Calculated properties

gallium phosphide in F-43m, nickel interstitial at the P-core 90-degree Shockley partial, Burgers vector 1/6⟨112⟩, line along ⟨110⟩, glide plane (111), core structure: glide set, with the double-period reconstruction, one defect per 15.4 Å of line by DFT-r2SCAN -> nearest-neighbor distance of Ni at the dislocation core, charge state -2 2.11 Å, Löwdin charge on Ni at the dislocation core in charge state -2 0.54 e, distance r from the core center, most stable site, charge state -2 0.9 Å, Voronoi excess volume, before segregation, of its most favourable core site at charge -2 1.0 %